Simulation summary

## Ru$_{2}$Al$_{3}$ [I4/mmm], Ni substitutional on Al (NiAl), the 4e Al site
GGA-PBEsol results
remark: not checked against measurements; it's magnetic in only some functionals
formation energy relative to that of Ni's most stable site (extreme Ru-rich limit, where a native defect costs no energy): 0.00 eV
formation energy relative to that of Ni's most stable site (extreme Al-rich limit, where a native defect costs no energy): 2.71 eV
formation energy relative to that of Ni's most stable site (chemical potentials midway between their two extremes): 0.89 eV

## niobium trialuminide [I4/mmm], Ni substitutional on Al (NiAl), the 4d Al site, D022 structure
r²SCAN results
remark: not checked against measurements
formation energy relative to that of Ni's most stable site (extreme Al-rich limit, where a native defect costs no energy): 1.94 eV
formation energy relative to that of Ni's most stable site (extreme Nb-rich limit, where a native defect costs no energy): 0.00 eV
formation energy relative to that of Ni's most stable site (chemical potentials midway between their two extremes): 0.00 eV